- Bi24Nb2O41 (P222): DFT-r2SCAN k²_max (thickness-shear mode) 3.7 %, largest transverse piezoelectric stress coefficient e31,f of a film clamped in plane 1.44 C m⁻², largest ratio of the squared effective piezoelectric coefficient e31,f to the absolute permittivity 3.2 GPa